Calculated properties

1. Ir(111) (clean surface), surface Ir atom (bonded to 9 Ir, and to Cl of the adsorbate; 0.1 Å above the adsorbate-free surface's top heavy atom; one of 2 alike) beside intact adsorbed MoOCl4, coverage 0.98 × 10¹⁴ cm⁻²: r²SCAN ΔSCF on r²SCAN+rVV10 geometries (remark: its lab check passed, but had no case like this; partly dissociated, with a bond stretched by over 18%; at best metastable, as a reacted form is lower) Fermi-referenced Ir 4f7/2 XPS binding energy calibrated to a single measured peak 60.61 eV, Ir 4f7/2 chemical shift referenced to the substrate's own Ir 4f7/2 line -0.19 eV, initial-state contribution to the Ir 4f7/2 core-level shift relative to the substrate peak -0.25 eV, relaxation contribution to the Ir 4f7/2 chemical shift with respect to the substrate peak 0.06 eV